DFT results

At the r²SCAN level, PtSeSn (space group Pca2<sub>1</sub>, orthorhombic) (calculated at 600 K) shows a frequency below which heat is carried in 100 nm grains (50%) of 56 cm-1 and a frequency below which heat is carried in 100 nm grains (90%) of 101 cm-1.

At the r²SCAN level, FeSi4P4 (space group P1) (at 600 K) shows a frequency below which heat is carried in 100 nm grains (50%) of 137 cm-1 and a frequency below which heat is carried in 100 nm grains (90%) of 235 cm-1.

According to r2SCAN+rVV10, Cd<sub>2</sub>HgS<sub>3</sub> (space group Cc, monoclinic) (calculated at 300 K) has a frequency below which heat is carried in 100 nm grains (50%) of 48 cm-1 and a frequency below which heat is carried in 100 nm grains (90%) of 111 cm-1.

At the r2SCAN+rVV10 level, CsMnAs (space group P4/nmm) (at 300 K) shows a frequency below which heat is carried in 100 nm grains (50%) of 53 cm-1 and a frequency below which heat is carried in 100 nm grains (90%) of 123 cm-1.